Calculated properties

Calculations on BaTiS<sub>2</sub>O in P4/mmm with r²SCAN (remark: doubtful: the cell and its end members may not have kept one structure) yield an energy of mixing from BaTiO3 and BaTiS3 in the Pm-3m structure of 48.13 meV/atom.
Calculations on BaTiSO2 in P4/mmm with r²SCAN (remark: doubtful: the cell and its end members may not have kept one structure) yield an energy of mixing from BaTiO3 and BaTiS3 in the Pm-3m structure of 257.6 meV/atom.